Computed values

[RPBE//rev-vdW-DF2] the reaction CH2OH* → CH2* + OH* on Al/Co-terminated CoAl(110): intrinsic activation energy of the surface step, from the adsorbed reactant = 0.12 eV
[harmonic transition-state theory on r2SCAN+rVV10//rev-vdW-DF2] the reaction Al(CH3)2Cl* + TiF4* → Al(CH3)2ClF* + TiF3* on Al-terminated γ-TiAl(110) (remark: the same calculation in rev-vdW-DF2 missed its lab check on barriers; a much lower path may exist; the slab's lower magnetic state isn't used): log10(k_f/s⁻¹) at 200 °C, per site at unit coverages = -5.9, log10(k_f/s⁻¹) at 300 °C, per site at unit coverages = -2.3, log10(k_f/s⁻¹) at 400 °C, per site at unit coverages = 0.2
[LAK + Landauer transport] Mo-Mo contact between bcc (110) faces with interfacial H at 12.5 at/nm², sequence from the lowest layer up, close-packed atomic rows parallel to each other (remark: the same calculation in r2SCAN missed its lab check on sharp joins of pure metals; an idealized interface): specific resistance = 0.385 fΩ m², mean electron reflectivity = 30.1 %, G/A (Landauer) = 0.7810 ×10¹⁵ S/m²
[r2SCAN with half a core hole] amorphous In-Ga-O with In:Ga = 1:1, O atom (neighbours Ga at 1.83 Å (which has 4 O), Ga at 1.92 Å (4 O), In at 2.12 Å (5 O); 3.94 Å from the defect) at an O vacancy (charge +2; the missing O was bonded to 1 In and 2 Ga; nearest metals Ga at 1.7 Å, Ga at 1.8 Å, In at 2.1 Å, Ga at 3.0 Å and Ga at 3.2 Å) (remark: such values missed their lab check; a learned potential made the glass): ΔE_onset (O K-edge XAS, relative to the same atom without the defect) = 0.51 eV, shift of the intensity-weighted mean energy of the O K-edge absorption vs. the same atom with the defect absent = -0.22 eV
[LAK on r2SCAN geometries] amorphous InGaZnO4, Ga atom (bonded to 4 O; 2.86 Å from the defect) at interstitial H (charge +1; as a hydroxyl; nearest metals Ga at 2.4 Å, In at 2.6 Å, Ga at 2.8 Å, Ga at 2.9 Å and Zn at 3.0 Å) (remark: such values missed their lab check; a learned potential made the glass; includes a lasting rearrangement of the glass): ⁷¹Ga quadrupolar coupling constant C_Q = 24.5 MHz
[rev-vdW-DF2 on r2SCAN+rVV10 geometries] one Cr atom on free-standing graphene with a single C vacancy (remark: not checked against measurements; leaving the opening costs more): barrier to cross the sheet from its landing position = 3.21 eV
[ωB97M-V//ωB97X-D3(BJ)] gas-phase dissociative ionization e⁻ + GeMeEt → GeMe⁺ + C2H5 + 2 e⁻ (remark: not checked against measurements): thermodynamic threshold energy at 0 K = 9.44 eV
[PBEsol] interfacial Ru at coincident Cu(111)/3C-SiC(-1-1-1) (C-terminated), solute coverage 1 atom per 0.72 nm², 13:9 coincidence cell, 13.9° rotation, SiC strained -1.4% and -1.4% (remark: the same calculation in r2SCAN missed its lab check; an idealized interface, with no sites tried inside the SiC): change in ideal work of separation per segregant atom, Rice-Wang thermodynamic model, segregant on the Cu fracture surface (negative if embrittling) = 0.27 eV
[HISS] vacant O site near the boundary between non-crystalline SiO2 and non-crystalline InGaZnO4 (model 2), with the Fermi level at the a-InGaZnO4 VBM and O2 molecules as reference state, 2.3 Å into a-InGaZnO4 from interface 1, bonds to 1 gallium, 1 indium and 1 zinc (remark: one site in one model; not checked against measurements): E_form(q = +1) = 2.02 eV
[rev-vdW-DF2] surface reaction Al(C2H5)2(ads) + RhCl(PF3)2(ads) → Al(C2H5)2Cl(ads) + Rh(PF3)2(ads) on Al/Rh-terminated RhAl(110) (remark: this method missed its lab check; only an estimate, as no saddle converged): activation barrier with respect to the separately adsorbed reactants = 0.33 eV
[transition-state theory on r2SCAN+rVV10] amorphous-phase SiO2, reaction Si-O + HBr → Si-Br + H-O of one molecule with one Si-O bond, for one 1.63 Å Si–O bond chosen for its low-energy transition state, attacked Si coordinated by 4 O, leaving O by 2 Si, Si–O–Si angle 122° (remark: not checked against measurements; a learned potential made the glass; may be several orders of magnitude too high; rough, as the saddle's unstable mode wasn't resolved; no tunnelling or back reaction): log10 of the rate constant in s⁻¹ from the pre-reaction complex at 25 °C = -11.1, log10 of the rate in s⁻¹, normalized per bond, at the equilibrium gas loading for 1 bar and 25 °C = -11.1
[RPBE//rev-vdW-DF2] WOF2 adsorbed on Si-terminated tetragonal WSi2(112) (remark: the same calculation in rev-vdW-DF2 missed its lab check on binding energies; some starts fell apart, so it may be short-lived): adsorption free energy in the harmonic approximation at 200 °C and 10 Pa = -0.96 eV, adsorption free energy in the harmonic approximation at 300 °C and 10 Pa = -0.67 eV, adsorption free energy in the harmonic approximation at 400 °C and 10 Pa = -0.39 eV
[r2SCAN+rVV10] bare Cu(111), reaction Ru(EtCp)2 → C14H17Ru* + H* (by C-H scission; Ru(EtCp)2 = bis(ethylcyclopentadienyl)ruthenium) at a full inhibitor layer of methanethiol (bound by MeSH → CH3S* + ½ H2; 6.1 per nm²), less one molecule per cell,, 1.48 nm² cell (remark: not checked against measurements; an unconfirmed saddle; the inhibitors move aside, over an unknown barrier): transition-state energy relative to the separated reactants = 0.87 eV, reaction barrier from the adsorbed state = 1.78 eV, shift of the transition-state energy by the inhibitor, inhibited less uninhibited surface, each at its best site = 0.92 eV
[PBEsol on rescaled r2SCAN geometries] TaN (space group P-62m), interstitial O, under 1 bar each of H2O and H2, if no compound forms (remark: not checked against measurements): log10 of the equilibrium concentration of dissolved O in atoms per host atom at 100 °C = -6.6, log10 of the equilibrium concentration of dissolved O in atoms per host atom at 400 °C = -4.9, log10 of the equilibrium concentration of dissolved O in atoms per host atom at 800 °C = -4.0
[transition-state theory with Eckart tunneling on ωB97M-V//ωB97X-D3(BJ)] gas-phase reaction H2O + SiF(OSiH3)3 → HF + Si(OH)(OSiH3)3, second reactant: a molecular model of a fluoride; surface modeled: silica (remark: not checked against measurements): log10(k_∞/cm³ molecule⁻¹ s⁻¹) at 100 °C = -28.9, log10(k_∞/cm³ molecule⁻¹ s⁻¹) at 200 °C = -25.8, log10(k_∞/cm³ molecule⁻¹ s⁻¹) at 300 °C = -23.7, log10(k_∞/cm³ molecule⁻¹ s⁻¹) at 400 °C = -22.2
[r2SCAN ΔSCF on r2SCAN+rVV10 geometries] adsorbate-free W (110) facet, Si atom (in C6H15O3Si; bonded to 3 O, and to W of the surface) of reacted Si(OEt)4 (split into C6H15O3Si (on W) and C2H5O (on W)), adsorbed at a surface density of 0.88 × 10¹⁴ per cm² (remark: not checked against measurements; other products may be lower): core-level Si 2p3/2 binding-energy shift (relative to Si bonded to 4 O in gaseous Si(OEt)4, after adding the adsorbate-free surface's work function) = -1.52 eV, initial-state part of the Si 2p3/2 shift (relative to Si bonded to 4 O in gaseous Si(OEt)4, after adding the adsorbate-free surface's work function) = 1.42 eV, final-state (screening) part of the Si 2p3/2 shift (relative to Si bonded to 4 O in gaseous Si(OEt)4, after adding the adsorbate-free surface's work function) = -2.94 eV